Computed values

- ordered W0.5Mo0.5Se2, two-dimensional (2D) nanosheet: HSE06 EA 3.54 eV
- AsHg2I(11-20) surface (#160), d_slab = 8.9 Å: PBE IP 5.09 eV
- rock-salt thallium iodide(001) surface, d_slab = 7.1 Å: LDA (remark: doubtful: it includes the strain energy of another functional's geometry) E_surf 0.11 J m-2
- monoclinic GaInO3(100) surface (#12), d_slab = 12.7 Å: LDA IP 7.06 eV